Computed values

(2×1)-reconstructed Si(100) surface with each dimer capped by one NH2 and one H and all NH2 on the same side of the row, band of the bend of SiH bonded to three Si (2 modes per cell) at the reacting site before the step N-H* + SiMe3(NMe2) → N-SiMe3* + HNMe2, 1.2 nm² surface cell; rev-vdW-DF2; ω_harm (intensity-weighted mean) 591 cm-1